Computed values

| Formula | Symmetry | System | Theory | Result |
|---|---|---|---|---|
| Sn2GeSi | Pmm2 | -2% biaxial strain in the (001) plane | GFN1-xTB (tight binding) | energy relative to the unstrained cell 5.503 meV/atom; mean in-plane stress, positive in tension -1.506 GPa |
| BiSn | Fm-3m, no. 225 | uniaxial [110] strain of +2% | RPBE | energy relative to the unstrained cell 0.792 meV/atom; uniaxial stress, positive in tension 0.420 GPa |
| cubic perovskite barium tin oxide | - | uniaxial [001] strain of -1% | PBE+SOC | energy relative to the unstrained cell 1.107 meV/atom; uniaxial stress, positive in tension -2.297 GPa |
| Sr2TiNbO6 | P4/mmm | +1.5% uniaxial strain along [100] | PET-MAD-S 1.6 (machine-learned potential) | energy relative to the unstrained cell 2.614 meV/atom; uniaxial stress, positive in tension 4.372 GPa |
| TiSiC$_{2}$ | P3m1, no. 156 | +2% (0001) biaxial strain, out-of-plane dimension fixed | DFT-PBEsol | energy relative to the unstrained cell 12.47 meV/atom; mean in-plane stress, positive in tension 8.378 GPa |
| ordered Si$_{1.5}$Ge$_{0.5}$C | Cc, no. 9 | +2.4% (001) biaxial strain, out-of-plane dimension fixed | CHGNet 0.3.0 (machine-learned potential) | energy relative to the unstrained cell 18.42 meV/atom; mean in-plane stress, positive in tension 8.759 GPa |
| ordered GeZr$_{0.5}$Ti$_{0.5}$O$_{3}$ | R3m, no. 160 | uniaxial [0001] strain of +1.2% | DFT-PBE | energy relative to the unstrained cell 0.497 meV/atom; uniaxial stress, positive in tension 1.201 GPa |
| BaSrCaMgSi$_{2}$O$_{8}$ | P3m1, no. 156 | +3% axial strain along [0001] at fixed cross-section | PET-OMAD-S (machine-learned potential) | energy relative to the unstrained cell 7.876 meV/atom; uniaxial stress, positive in tension 6.256 GPa |